First-principles data

| Formula | System | Functional | Remark | ⁶⁷Zn quadrupolar coupling constant C_Q [MHz] | Electric field gradient asymmetry parameter |
|---|---|---|---|---|---|
| InGaZnO4 in the amorphous phase | Zn atom (neighbours O at 1.89, 1.95, 2.01 and 2.04 Å; nearest metal In at 2.99 Å; 3.77 Å from the defect) at interstitial H (charge +1; as a hydroxyl; nearest metals Ga at 2.3 Å, In at 2.6 Å, Ga at 2.6 Å, Zn at 2.7 Å and Ga at 2.9 Å) | LAK on r²SCAN geometries | such values missed their lab check; a learned potential made the glass | -21.6 | 0.42 |